CuPt-ordered GaP0.5As0.5, (11-20) slab, film thickness 3.9 Å / LDA / CBM depth below vacuum 3.78 eV
ordered MoSe0.25S1.25Te0.5, free-standing 2D crystal / r2SCAN (remark: doubtful) / CBM depth below vacuum 4.16 eV